Crystal & System & Method & Remark & Result \\
\hline
gaseous WCl3I3 & - & ωB97X-D3(BJ) & - & dipole moment 0.38 D \\
PtSSe(S-Pt-Se)/HfS2 in AbC AbC stacking, PtSSe on top and its atoms listed from the bottom & sites lettered from the bottom, anions in capitals, strained to a common lattice & rev-vdW-DF2 & not checked against measurements & electrostatic potential step (vacuum above minus below) 550.3 mV; interlayer shear mode of rigid layers 19.9 cm-1; interlayer breathing mode of rigid layers 30.4 cm-1 \\